NbMnAs in P-62m, (10-10) surface, 5.6 Å film
functional: r2SCAN
remark: not the ground state
magnetic moment: 0.95 μB per atom

trigonal Mn2NiO8 in P-3, #147, 2D sheet, 3 monolayers
functional: MS-B86bl
magnetic moment: 0.18 μB per atom